{"compound": "Ba3SrTa2O9", "space_group": "P-3m1", "system": "+1% biaxial strain in the (0001) plane", "method": "r2SCAN", "lowest optical phonon at the zone centre (negative if imaginary) [cm⁻¹]": -87.03, "mean electronic relative permittivity": 4.106, "long-wavelength refractive index (mean over directions)": 2.026, "birefringence (extraordinary less ordinary index)": -0.054}